First-principles data

Task: estimate the r2SCAN+U result for alpha-tellurium dioxide (#92) (spin-restricted).
Answer: energy of formation -1.2 eV/atom
Measurements on TeO2 (P41212) find a formation enthalpy of -77.69 kcal/mol (298 K).

Q: What does r2SCAN give for ordered Zr0.5Ti1.5As (#107)?
A: The density is 6.32 g/cm³, the energy above competing phases is 20 meV/atom, the cohesive energy is 5.23 eV/atom and the states at Fermi level is 0.51 per eV per atom.

Q: What does r2SCAN give for manganese disilicide (MnSi2) (#139)?
A: The largest atomic moment is 1.44 μB, the magnetisation is 0.00 T, the size of the spin polarisation at Fermi level is 0.00 % and the lead of parallel spins over the best other order is -19 meV per magnetic atom.

Q: What does r2SCAN+rVV10 give for In2SbP (I-42d)?
A: The binding energy of a hydrogen-like donor is 2.3 meV, the orbital radius of a hydrogen-like donor is 205.2 Å and the static permittivity that screens a point charge is 15.1.

Task: estimate the r2SCAN result for the (301) α-diniobium carbide surface (#62).
Answer: work function 4.2 eV

Task: estimate the r2SCAN result for the (110) zinc blende indium nitride surface.
Answer: ionization energy 5.3 eV

Q: What does RPBE give for the (100) CaGa2Ni4 surface (#140)?
A: The adsorption energy of N by RPBE is 0.04 eV.

Task: estimate the r2SCAN result for La3Pt8Sr (#160) (remark: with most of the surface rearranged).
Answer: elongation of the equilibrium shape 1, flatness of the equilibrium shape 1, share of the equilibrium shape on its main form of face 24 %, mean surface energy of the equilibrium shape 1.288 J/m², formation energy of a 5 nm particle -0.914 eV per atom and sphericity of the equilibrium shape 0.98

Task: estimate the r2SCAN result for KPd2Sn (#166).
Answer: bulk modulus 39 GPa

Q: What does r2SCAN give for CaLaNi17 (#160)?
A: The energy of formation is -0.1 eV/atom.

Q: What does r2SCAN give for Al2Co15Pr2 (#166)?
A: The shear modulus is 52 GPa and the Young's modulus is 140 GPa.

Task: estimate the r2SCAN result for AsFe2LaN (#63).
Answer: shear modulus 68 GPa and Young's modulus 173 GPa

Q: What does r2SCAN give for Pd13Hg3 (I4/mmm)?
A: The density is 13.03 g/cm³, the energy above competing phases is 4 meV/atom, the cohesive energy is 3.54 eV/atom and the states at Fermi level is 0.98 per eV per atom.

Q: What does RPBE give for the (0001) Ga8KMg3 surface (#156) (remark: relaxed again to a c axis 27% longer than its try's)?
A: The adsorption energy of H by RPBE is 0.12 eV.

Task: estimate the r2SCAN result for CoOsV (#194).
Answer: bulk modulus 278 GPa

Task: estimate the r2SCAN result for Mn3Os13 (#38).
Answer: net moment 0.1 μB/atom